{"formula": "Ca3V12SbO32", "sg": "#8", "xc": "HSE06 hybrid DFT", "remark": "the magnetic order is undecided", "total magnetic moment per atom [μB per atom]": 0.10}
{"formula": "Mg3Be4Te7", "sg": "#4", "xc": "r2SCAN meta-GGA", "total magnetic moment per atom [μB per atom]": 0.00}
{"formula": "Mg2Pt2Ru3IrO16", "sg": "#44", "xc": "r2SCAN meta-GGA", "total magnetic moment per atom [μB per atom]": 0.00}
{"formula": "Ca2B2S5", "sg": "C2/c", "xc": "HSE06 hybrid DFT", "total magnetic moment per atom [μB per atom]": 0.00}
{"formula": "ZnIn4As4Te", "sg": "#9", "xc": "r2SCAN meta-GGA", "total magnetic moment per atom [μB per atom]": 0.00}
{"formula": "ordered AgInSe1.5S0.5", "sg": "#5", "xc": "r2SCAN+rVV10", "total magnetic moment per atom [μB per atom]": 0.00}
{"formula": "Ag12Hg6SnGe6S23", "sg": "#1", "xc": "r2SCANh", "total magnetic moment per atom [μB per atom]": 0.00}
{"formula": "thallous molybdate", "sg": "#5", "xc": "r2SCAN+rVV10", "total magnetic moment per atom [μB per atom]": 0.00}
{"formula": "SnSbTeSeI", "sg": "#150", "xc": "r2SCAN+rVV10", "total magnetic moment per atom [μB per atom]": 0.00}
{"formula": "1T-tantalum disulphide", "sg": "#164", "xc": "r2SCAN+rVV10", "total magnetic moment per atom [μB per atom]": 0.00}
{"formula": "Pd4Ge3As9", "sg": "R3", "xc": "r2SCAN meta-GGA", "total magnetic moment per atom [μB per atom]": 0.00}
{"formula": "ordered Sn0.5Ge0.25Si0.25", "sg": "#122", "xc": "HSE06 hybrid DFT", "total magnetic moment per atom [μB per atom]": 0.00}
{"formula": "LiCa2ICl4", "sg": "#2", "xc": "r2SCAN+rVV10", "total magnetic moment per atom [μB per atom]": 0.00}
{"formula": "CsLi11Nb12O24", "sg": "#147", "xc": "r2SCAN meta-GGA", "total magnetic moment per atom [μB per atom]": 0.00}
{"formula": "Ni3Bi2S2", "sg": "I213", "xc": "r2SCAN+rVV10", "total magnetic moment per atom [μB per atom]": 0.00}
{"formula": "MgZn2In4Al3SnSbN12", "sg": "#1", "xc": "r2SCAN+rVV10", "total magnetic moment per atom [μB per atom]": 0.00}
{"formula": "Ni2Ga2Sb", "sg": "#156", "xc": "r2SCAN meta-GGA", "total magnetic moment per atom [μB per atom]": 0.00}
{"formula": "CdIn3Ge3SbO14", "sg": "#166", "xc": "HSEsol", "total magnetic moment per atom [μB per atom]": 0.00}
{"formula": "CeHf3O8", "sg": "P1", "xc": "r2SCAN meta-GGA", "total magnetic moment per atom [μB per atom]": 0.00}
{"formula": "TaW3", "sg": "#63", "xc": "r2SCAN meta-GGA", "total magnetic moment per atom [μB per atom]": 0.00}
{"formula": "Ga2N", "sg": "#160", "xc": "r2SCAN meta-GGA", "total magnetic moment per atom [μB per atom]": 0.00}
{"formula": "K5In2SbTe4S4", "sg": "P-42m", "xc": "r2SCAN+rVV10", "total magnetic moment per atom [μB per atom]": 0.00}
{"formula": "Cs3Mo3(PO4)(SO4)5", "sg": "P1", "xc": "r2SCAN+U", "remark": "the magnetic order is undecided", "total magnetic moment per atom [μB per atom]": 0.22}
{"formula": "NiAlIO6", "sg": "#102", "xc": "r2SCAN meta-GGA", "total magnetic moment per atom [μB per atom]": 0.00}